Computed values

| Compound | Case | Theory | Height of the S atom above its initial position at 92.17 fs [angstrom] |
|---|---|---|---|
| rearranged form of bare monoclinic HfO2(001), then modified (O replaced by S: 2.8 per nm²) | recoil ejection of S from the surface, kick along the outward normal to the S atom, which has 2 S-Hf bonds to the surface and is outermost, 1.06 nm² cell at 0 K, one trajectory after a recoil of 8.662 eV | r2SCAN molecular dynamics | 3.52 |